Simulation summary

Q: What does DFT (r2SCAN) give for Nb3Ru (space group P4/mmm, no. 123)?
A: The incompressibility is 216 GPa.